When BeInAlSe4 (I-4) is calculated with r2SCAN, the first-neighbor distance r(Be–Se) is 2.26 Å, the first-neighbor distance r(Al–Se) is 2.40 Å and the first-neighbor distance r(In–Se) is 2.60 Å. We ran r2SCAN on FeSb4 (#20) and found that its first-neighbor distance r(Fe–Sb) is 2.52 Å. We ran r2SCAN on CaPd (#63) and found that its minimum Pd–Pd interatomic distance is 2.75 Å and its first-neighbor distance r(Ca–Pd) is 3.02 Å. We ran r2SCAN on Ce2FeIr3Si4 (P-4m2) and found that its first-neighbor distance r(Fe–Si) is 2.36 Å, its first-neighbor distance r(Ir–Si) is 2.36 Å and its first-neighbor distance r(Ce–Si) is 3.15 Å. We ran r2SCAN+rVV10 on C12H14Cl2N2O8 (#2) and found that its first-neighbor distance r(C–H) is 1.08 Å, its first-neighbor distance r(C–N) is 1.35 Å and its first-neighbor distance r(O–Cl) is 1.44 Å. We ran r2SCAN+U on Li2Co3F8 (#12) and found that its first-neighbor distance r(Li–F) is 1.87 Å and its first-neighbor distance r(Co–F) is 2.01 Å. When Sr2PdIrO6 (#12) is calculated with r2SCAN, the first-neighbor distance r(Ir–O) is 1.89 Å, the first-neighbor distance r(Pd–O) is 2.00 Å and the first-neighbor distance r(Sr–O) is 2.46 Å. When Li5CrO4 (#10) is calculated with r2SCAN+U, the first-neighbor distance r(Li–O) is 1.82 Å and the first-neighbor distance r(Cr–O) is 2.03 Å. When SrY2S3 (#71) is calculated with r2SCAN, the first-neighbor distance r(Y–S) is 2.78 Å and the first-neighbor distance r(Sr–S) is 2.85 Å. We ran r2SCAN on La2CuAu4Al3 (#115) and found that its first-neighbor distance r(Au–Al) is 2.52 Å, its first-neighbor distance r(Cu–Au) is 2.59 Å and its first-neighbor distance r(La–Cu) is 3.34 Å. We ran r2SCAN+U+rVV10 on TlCdFe2Br8 (#1) and found that its first-neighbor distance r(Fe–Br) is 2.32 Å, its first-neighbor distance r(Cd–Br) is 2.67 Å and its first-neighbor distance r(Tl–Br) is 3.16 Å. When Sc6Rh5Al (#71) is calculated with r2SCAN, the first-neighbor distance r(Sc–Rh) is 2.76 Å and the first-neighbor distance r(Sc–Al) is 2.84 Å. When Al (I4/mmm) is calculated with r2SCAN, the minimum Al–Al interatomic distance is 2.79 Å. We ran r2SCAN on Ni3SnSe2S2 (#5) and found that its first-neighbor distance r(Ni–S) is 2.20 Å, its first-neighbor distance r(Ni–Se) is 2.35 Å and its first-neighbor distance r(Sn–S) is 2.49 Å. We ran r2SCAN on Ru2ZnB (#63) and found that its first-neighbor distance r(Ru–B) is 2.13 Å and its first-neighbor distance r(Zn–B) is 2.37 Å. We ran r2SCAN on Ag5AuTe3 (C2/c) and found that its first-neighbor distance r(Ag–Te) is 2.85 Å and its first-neighbor distance r(Au–Te) is 2.88 Å. We ran r2SCAN on K6InF12 (R-3) and found that its minimum F–F interatomic distance is 1.97 Å, its first-neighbor distance r(In–F) is 2.09 Å and its first-neighbor distance r(K–F) is 2.59 Å. When CoGeTe (#61) is calculated with r2SCAN, the first-neighbor distance r(Co–Ge) is 2.35 Å and the first-neighbor distance r(Co–Te) is 2.57 Å. When Fr2AgCl5 (I4mm) is calculated with r2SCAN+rVV10, the first-neighbor distance r(Ag–Cl) is 2.35 Å and the first-neighbor distance r(Fr–Cl) is 3.60 Å. When K2DyPuO6 (#225) is calculated with r2SCAN, the first-neighbor distance r(Pu–O) is 2.00 Å, the first-neighbor distance r(Dy–O) is 2.24 Å and the first-neighbor distance r(K–O) is 3.00 Å. When K3ScZr2S6 (C2/m) is calculated with r2SCAN, the first-neighbor distance r(Sc–S) is 2.62 Å, the first-neighbor distance r(Zr–S) is 2.62 Å and the first-neighbor distance r(K–S) is 3.11 Å. We ran r2SCAN on Ce2Fe2O5S2 (#139) and found that its first-neighbor distance r(Fe–O) is 1.76 Å, its first-neighbor distance r(Ce–O) is 2.33 Å and its first-neighbor distance r(Ce–S) is 2.93 Å. We ran r2SCAN on Rb6RuF12 (R-3) and found that its first-neighbor distance r(Ru–F) is 1.87 Å and its first-neighbor distance r(Rb–F) is 2.63 Å. We ran r2SCAN on MnCr2Se3S (Cm) and found that its first-neighbor distance r(Cr–S) is 2.40 Å, its first-neighbor distance r(Mn–S) is 2.48 Å and its first-neighbor distance r(Cr–Se) is 2.50 Å. When Hf3Ni4As4 (#121) is calculated with r2SCAN, the first-neighbor distance r(Ni–As) is 2.44 Å and the first-neighbor distance r(Hf–Ni) is 2.48 Å. We ran r2SCAN+U on Sr2La6Cu3IrO16 (#12) and found that its first-neighbor distance r(Cu–O) is 1.91 Å, its first-neighbor distance r(Ir–O) is 1.97 Å, its first-neighbor distance r(La–O) is 2.29 Å and its first-neighbor distance r(Sr–O) is 2.39 Å. We ran r2SCAN+U on SrAg2NpBr8 (P-1) and found that its first-neighbor distance r(Ag–Br) is 2.62 Å, its first-neighbor distance r(Np–Br) is 2.75 Å and its first-neighbor distance r(Sr–Br) is 3.01 Å. We ran r2SCAN+rVV10 on Sc4Sb3Te (#65) and found that its first-neighbor distance r(Sc–Sb) is 2.89 Å and its first-neighbor distance r(Sc–Te) is 2.96 Å. When Y3Mg5 (Cmmm) is calculated with r2SCAN, the first-neighbor distance r(Y–Mg) is 3.17 Å and the minimum Mg–Mg interatomic distance is 3.23 Å. We ran r2SCAN on NiRhB (#43) and found that its first-neighbor distance r(Ni–B) is 2.02 Å and its first-neighbor distance r(Rh–B) is 2.02 Å. We ran r2SCAN+rVV10 on C9H14N2O2 (#4) and found that its first-neighbor distance r(H–N) is 1.03 Å, its first-neighbor distance r(C–H) is 1.09 Å, its first-neighbor distance r(C–O) is 1.23 Å and its first-neighbor distance r(C–N) is 1.33 Å. We ran r2SCAN+U on Ba2MnO4 (#62) and found that its first-neighbor distance r(Mn–O) is 1.74 Å and its first-neighbor distance r(Ba–O) is 2.63 Å.